Simulation summary

adsorbed B2H6 on a dried amorphous SiO2 surface having strained, exposed Si atoms and 1.4 free OH groups per nm², molecularly adsorbed at 0.69 per nm² / HSE06-D3//r2SCAN+rVV10 (remark: the same calculation in r2SCAN+rVV10 missed its lab check; one small patch, and a learned potential made the glass; the surface is metastable, as it has a lower form) / binding energy to the surface (negative if bound): -0.45 eV